Crystal	Symmetry	System	Functional	Result
InGaAs2	Cmmm	-	r²SCAN	highest zone-center phonon frequency of the computed cell 262.9 1/cm; mixing enthalpy with respect to P42/mnm InAs and P42/mnm GaAs 14.84 meV per atom
Zn3Al5	Cmmm	-	SCAN	cell volume per atom 15.4 Å³/atom
HfIr2Pt	Cmmm	-	PBEsol	cell volume per atom 15.3 Å³/atom
YCuMnGe2	I-4m2	-1.5% uniaxial strain along [110]	PBEsol	min. optical phonon freq. at Γ (imag. as negative) 108.5 1/cm
RbKTl2BrCl3	Pm	-	r²SCAN	cell volume per atom 34.7 Å³/atom
Y2ScMg	P4mm	-	LDA	N(E) within ~0.2 eV of EF 1.363 states/eV per atom; mean Fermi speed 2.285 10⁵ m/s
Hf3RuGa2	P4/mmm	-	r²SCAN	formation enthalpy -0.48 eV/atom
Cs2HfCl4Br2	I4/mmm	-	optB88-vdW	cell volume per atom 32.4 Å³/atom